Simulation summary

hafnium (space group P6<sub>3</sub>/mmc), chromium hopping between interstitial positions by DFT (r2SCAN) (remark: not checked against measurements) => solution energy at the highest saddle (against bulk Cr) 3.12 eV
hafnium diboride (space group P6/mmm), osmium hopping between interstitial positions by optB86b-vdW on r2SCAN geometries (remark: not checked against measurements; may not be converged with the cell's size) => solution energy at the highest saddle (against bulk Os) 13.62 eV
MoSi2 (space group I4/mmm), In migration by the interstitial mechanism by DFT (r2SCAN) (remark: not checked against measurements; may not be converged with the cell's size; a lower, disordered structure isn't counted) => solution energy at the highest saddle (against bulk In) 9.29 eV
tantalum (space group P4<sub>2</sub>/mnm), iridium hopping between interstitial positions by RPBE on r2SCAN geometries (remark: not checked against measurements) => solution energy at the highest saddle (against bulk Ir) 2.39 eV
tungsten (space group Pm-3n), iron hopping between interstitial positions by RPBE on r2SCAN geometries (remark: not checked against measurements) => solution energy at the highest saddle (against bulk Fe) 5.33 eV
tungsten disilicide (space group I4/mmm), antimony hopping between interstitial positions by DFT (r2SCAN) (remark: not checked against measurements; may not be converged with the cell's size) => solution energy at the highest saddle (against bulk Sb) 12.01 eV